When a Cl atom (bonded to 2 La of the surface; accepting 3 H bonds from O) of reacted SiMe3Cl (split into C3H9Si (on O) and Cl (on La)) on hydroxylated h-La2O3(0001) with 10.0 OH nm⁻² (at a coverage of 0.83/nm²) is calculated with r2SCAN+rVV10 (remark: one of several forms of this termination; the surface is metastable, as it has a lower form; other products may be lower), the smallest r(Cl–La) to a substrate atom is 3.18 Å, the longest adsorbate–surface Cl–La bond is 3.27 Å, the shortest d(H···A) of the accepted O–H···A hydrogen bonds is 2.34 Å and the height z (z = 0 at the top heavy atom of the adsorbate-free surface) is 0.9 Å.